Simulation summary

Ta2Ge3 (space group I4/mmm) / r²SCAN / cell volume per atom: 16.3 Å³/atom
Ru7Nb3O20 (space group Cmmm) / r²SCAN / cell volume per atom: 10.9 Å³/atom
Ba3BO3P (space group P6_3/mmc) / DD-r2SCANH with spin-orbit coupling / calculated band gap: 2.93 eV
Cd2SF2 (space group P4_2/nmc) / r2SCAN+rVV10 / cell volume per atom: 17.9 Å³/atom
WZr7B16 (space group P6/mmm) / DFT-LDA / cell volume per atom: 9.7 Å³/atom
ScAg3Hg2 (space group P-62m) / r²SCAN / cell volume per atom: 19.1 Å³/atom
ZnCd15Se16S16 (space group R3) / r²SCAN / formation energy: -0.46 eV/atom
Mg3Ni2 (space group P-3m1) / r²SCAN / cell volume per atom: 16.7 Å³/atom
BaBi2S4 (space group Pnma), (100) surface / r²SCAN / E_vac − E_VBM: 4.67 eV
LiKSi10O21 (space group P2/c) / r2SCAN+rVV10 / D_calc: 2.56 g/cc / energy relative to competing phases: 44 meV/atom / cohesive energy: 6.30 eV/atom
TlCuZn12S14 (space group R3), (11-20) surface / r²SCAN / E_surf: 0.61 J m⁻²
PtLa12Ca2Te13 (space group R-3) / r2SCAN+rVV10 / compression modulus: 54 GPa
Zr8CuN8S5 (space group P2/m) / r²SCAN / cell volume per atom: 14.9 Å³/atom
Ga15InN16 (space group I-43m) / r²SCAN / magnetization M: 0.00 μ_B/atom
Ru2YSi2 (space group I4/mmm) / r²SCAN / D_calc: 6.97 g/cc / energy relative to competing phases: -172 meV/atom / cohesive energy: 6.18 eV/atom / D(EF): 0.42 per eV per atom
Ir3Ca4 (space group I-43d) / r²SCAN / formation energy: 0.03 eV/atom
Re2WI9 (space group P2_1/m) / r2SCAN+rVV10 / formation energy: -0.09 eV/atom
Ta8KB2Te8 (space group Cm) / r²SCAN / cell volume per atom: 27.0 Å³/atom
(103)-oriented Sr2Ca3O9 surface (space group C2/m) / r²SCAN / E_vac − E_VBM: 4.87 eV
Hf3Y2N6 (space group C2/m) / r²SCAN / D_calc: 8.83 g/cc / energy relative to competing phases: 101 meV/atom / cohesive energy: 6.92 eV/atom
(100)-oriented Hf7CaO15 surface (space group P1) / r²SCAN / E_surf: 1.13 J m⁻²
Rb2HfO2F2 (space group I4/mmm) / a fit to the RPA's screening (on r2SCAN's bands) / range-separation parameter μ: 1.37 Å⁻¹
PbMg2Zn7SnTeO16 (space group C2221) / r²SCAN / shear modulus of elasticity: 62 GPa / elastic modulus: 163 GPa
Ca16AuTi15O46(O2) (space group P1) / r2SCANh (remark: the magnetic order is undecided) / largest atom-resolved magnetic moment: 0.48 μB / saturation magnetisation μ_0M_s: 0.01 T